{"formula": "Sn3O4", "sg": "P42/mbc", "case": "F on O's site, site 8g at 0.33 0.83 0.25", "xc": "HSE06 hybrid DFT", "(+/−) thermodynamic transition level above the valence band edge [eV]": 1.71, "(+/−) thermodynamic transition level below the conduction band edge [eV]": 0.64}
{"formula": "tetragonal Cu3PSe4", "sg": "I-42m", "case": "Br-for-Se substitution", "xc": "r2SCAN with HSE06 band edges", "remark": "further charges may be stable", "(0/−) thermodynamic transition level above the valence band edge [eV]": 0.06, "(0/−) thermodynamic transition level below the conduction band edge [eV]": 0.89}